DFT results

amorphous SiO2 with 4.1 OH per nm², C atom (in C7H11HfN; bonded to 3 H and N; one of 2 alike) of the adsorbed product of the step O-H* + O-Hf(C5H5)(NMe2)2* → (O)2Hf(C5H5)(NMe2)* + HNMe2 (earlier: HfCp(NMe2)3 binds at O-H and loses NMe2 as HNMe2), coverage 0.69 per nm² by r²SCAN ΔSCF on r²SCAN+rVV10 geometries (remark: its lab check passed, but had no case like this; one small patch, and a learned potential made the glass; the surface is metastable, as it has a lower form; the product may have lower forms) -> C 1s BE (vs. E_vac of the adsorbate-free surface, one-point calibration to experiment) 291.25 eV
gaseous trimethyl(methylcyclopentadienyl)platinum (Pt(MeCp)Me3), C atom (bonded to 3 H and Pt; one of 3 alike), isolated gas-phase molecule by PBEsol ΔSCF on r²SCAN+rVV10 geometries (remark: its lab check passed, but lacked some of these elements) -> EB(C 1s) (E_vac = 0, calibrated to one experimental line) 289.38 eV, XPS chemical shift of C 1s vs. C bonded to 4 H in CH₄(g) -1.46 eV
pristine molybdenum (110) substrate, C atom (bonded to H and 2 C; one of 2 alike) of intact adsorbed MgCp2, adsorbed at an areal density of 0.89/nm² by PBEsol ΔSCF on r²SCAN+rVV10 geometries (remark: its lab check passed, but had no case like this; partly dissociated, with a bond stretched by over 18%) -> binding energy of the C 1s photoemission line (zero at the Fermi level, calibrated using one measured line) 284.35 eV
clean NiAl(110) slab, C atom (bonded to F, and to 2 Ni and 2 Al of the surface) of intact adsorbed CF, adsorbed at an areal density of 1.08/nm² by PBEsol ΔSCF on r²SCAN+rVV10 geometries (remark: its lab check passed, but had no case like this; at best metastable, as a reacted form is lower) -> binding energy of the C 1s photoemission line (zero at the Fermi level, calibrated using one measured line) 284.72 eV
pristine ruthenium (0001) substrate, C atom (in C6H5S; bonded to H and 2 C, and to Ru of the surface; C-C 1.44 Å, C-surface Ru 2.18 Å; one of 2 alike) of reacted PhSH (split into C6H5S (on Ru) and H (on Ru)), adsorbed at an areal density of 0.99/nm² by RPBE ΔSCF on r²SCAN+rVV10 geometries (remark: its lab check passed, but had no case like this; other products may be lower) -> binding energy of the C 1s photoemission line (zero at the Fermi level, calibrated using one measured line) 284.20 eV
amorphous Al2O3 with 7.2 OH per nm², C atom (bonded to 3 H and Al; one of 2 alike) of intact adsorbed AlHMe2, coverage 0.90 per nm² by r²SCAN ΔSCF on r²SCAN+rVV10 geometries (remark: its lab check passed, but had no case like this; one small patch, and a learned potential made the glass; the surface is metastable, as it has a lower form; a bond of the surface opens) -> C 1s BE (vs. E_vac of the adsorbate-free surface, one-point calibration to experiment) 288.22 eV
bare TiSi₂ (001) substrate (C54 phase), C atom (bonded to 3 F and C; C-F 1.34 to 1.35 Å, C-C 1.52 Å) of intact adsorbed hexafluoroacetylacetone (enol), adsorbed at an areal density of 0.64/nm² by PBEsol ΔSCF on r²SCAN+rVV10 geometries (remark: its lab check passed, but had no case like this; the thin slab distorts; the surface is metastable, as it has a lower form) -> binding energy of the C 1s photoemission line (zero at the Fermi level, calibrated using one measured line) 292.13 eV
pristine iridium (111) substrate, C atom (in CH3; bonded to 3 H, and to Ir of the surface) of the adsorbed product of the step Pt(MeCp)Me3 → Pt(MeCp)Me2* + Me*, adsorbed at an areal density of 0.98/nm² by r²SCAN ΔSCF on r²SCAN+rVV10 geometries (remark: its lab check passed, but had no case like this; the product may have lower forms) -> binding energy of the C 1s photoemission line (zero at the Fermi level, calibrated using one measured line) 282.84 eV
amorphous Si₃N₄ surface with 4.3 NH₂ and 4.3 NH groups per nm², C atom (in C7H6O; bonded to H and 2 C; one of 5 alike) of reacted benzaldehyde (inserted into a surface Si-N bond), adsorbed at an areal density of 0.86/nm² by r²SCAN ΔSCF on r²SCAN+rVV10 geometries (remark: its lab check passed, but had no case like this; one small patch, and a learned potential made the glass; the surface is metastable, as it has a lower form; other products may be lower) -> C 1s BE (vs. E_vac of the adsorbate-free surface, one-point calibration to experiment) 289.56 eV
gaseous dimethyl ether (Me2O), C atom (bonded to 3 H and O; one of 2 alike), isolated gas-phase molecule by RPBE ΔSCF on r²SCAN+rVV10 geometries -> EB(C 1s) (E_vac = 0, calibrated to one experimental line) 292.17 eV, XPS chemical shift of C 1s vs. C bonded to 4 H in CH₄(g) 1.33 eV
amorphous HfO2 with 6.7 OH per nm², C atom (bonded to 3 H and Si; one of 3 alike) of intact adsorbed SiHMe3, coverage 0.84 per nm² by HSE06 ΔSCF on r²SCAN+rVV10 geometries (remark: its lab check passed, but had no case like this; one small patch, and a learned potential made the glass) -> C 1s BE (vs. E_vac of the adsorbate-free surface, one-point calibration to experiment) 289.11 eV
gaseous tris(acetylacetonato)rhodium (Rh(acac)3), C atom (bonded to O and 2 C; one of 6 alike), isolated gas-phase molecule by HSE06 ΔSCF on r²SCAN+rVV10 geometries (remark: its lab check passed, but lacked some of these elements) -> EB(C 1s) (E_vac = 0, calibrated to one experimental line) 292.01 eV, XPS chemical shift of C 1s vs. C bonded to 4 H in CH₄(g) 1.17 eV
pristine tungsten (110) substrate, C atom (in C2H5S; bonded to 3 H and C) of the adsorbed product of the step EtSH → SEt* + H* (EtSH dissociates at a bond to H), adsorbed at an areal density of 0.88/nm² by RPBE ΔSCF on r²SCAN+rVV10 geometries (remark: its lab check passed, but had no case like this; the product may have lower forms) -> binding energy of the C 1s photoemission line (zero at the Fermi level, calibrated using one measured line) 285.09 eV
clean RuAl(110) slab, C atom (in C10H9Co2O4; bonded to O and Co, and to 2 Ru and Al of the surface) of reacted dicobalt hexacarbonyl tert-butylacetylene (split into C10H9Co2O4 (on Al and Ru), 2 × CO (on Ru) and H (on Ru)), adsorbed at an areal density of 1.00/nm² by r²SCAN ΔSCF on r²SCAN+rVV10 geometries (remark: its lab check passed, but had no case like this; other products may be lower) -> binding energy of the C 1s photoemission line (zero at the Fermi level, calibrated using one measured line) 285.39 eV
bare AlN(10-10), C atom (bonded to 2 C and N) of intact adsorbed aniline, coverage 1.08 per nm² by r²SCAN ΔSCF on r²SCAN+rVV10 geometries (remark: its lab check passed, but had no case like this; less sure, as electrons probably drifted into a level that the hole pulls down) -> C 1s BE (vs. E_vac of the adsorbate-free surface, one-point calibration to experiment) 291.56 eV
Cl/Si(100)-(2×1) (1 ML, one Cl per dimer atom), C atom (in CF2; bonded to 2 F, and to 2 Si of the surface) of reacted CF2 (inserted into a surface Si-Si bond), adsorbed at an areal density of 0.85/nm² by r²SCAN ΔSCF on r²SCAN+rVV10 geometries (remark: other products may be lower) -> C 1s BE (vs. E_vac of the adsorbate-free surface, one-point calibration to experiment) 292.90 eV